Computed values

Compound; System; Method; Remark; Result
GeH4/fluorinated w-ZnO(10-10) (11.9 F nm⁻²); associative (non-dissociative) adsorption at 0.75 nm⁻²; r2SCAN+rVV10; the surface is metastable, as it has a lower form; "shortest H-Zn bond length between adsorbate and surface 2.04 Å; maximum change in Ge–H bond length upon adsorption 0.035 Å"
Si(100)-(2×1), with one OH and one H on each dimer, and every OH on the same side of the row; "F atom (bonded to Si of the surface; one of 3 alike) of reacted ClF3 (split into Cl (on Si) and 3 × F (on Si)), coverage 0.85 per nm²"; r2SCAN on r2SCAN+rVV10 geometries; other products may be lower; "ground-state QTAIM charge of F -0.87 e; Bader charge on F in the core-hole state, including the charge of the hole -0.07 e; gain in QTAIM electron population of the adsorbate due to the core hole (exaggerates the charge transfer) 0.19; range (max − min) of F 1s shifts over like atoms in the initial-state approximation 0.40 eV"